r2SCAN+rVV10+SOC predicts that HfNiSi3 in Cmmm has a cell volume per atom of 15 Å³ per atom.

HSE06+D3(BJ) predicts that a neutral Te interstitial in Ga8Te3SeS4 in P1 (32-atom host supercell, chemical potentials taken from the elemental phases) (remark: doubtful: it includes the strain energy of another functional's geometry) has an E_form of 1.6 eV.